DFT results

At the PBEsol on HSE06 geometries level, the C-vacancy pair (C_O–V_O) in monoclinic ZrO2 (charge +1, spin 1/2, on the O site with 4 Zr at a mean 2.21 Å and the O site with 3 Zr at a mean 2.09 Å, about C1 symmetry, nucleus: Zr with 6 O at 2.07 to 2.24 Å and 1 C at 2.38 Å, 2.38 Å from the atom with the most spin) (remark: this charge is never the stable one) shows a ⁹¹Zr quadrupole coupling constant CQ of -20.9 MHz and a spin-up minus spin-down electron count in the atom's Voronoi cell of 0.043 electrons. At the DD-PBE0 on HSE06 geometries level, O-site N in ordered Hf0.5Zr0.5O2 (Pc) (polar orthorhombic phase, Hf and Zr in alternate (001) planes, charge +2, spin 1/2, on the O site with 2 Hf and 1 Zr at a mean 2.11 Å, about C1 symmetry, nucleus: Zr with 7 O at 2.02 to 2.45 Å, 3.25 Å from the atom with the most spin) shows a ⁹¹Zr quadrupole coupling constant CQ of -57.7 MHz and a spin-up minus spin-down electron count in the atom's Voronoi cell of 0.008 electrons.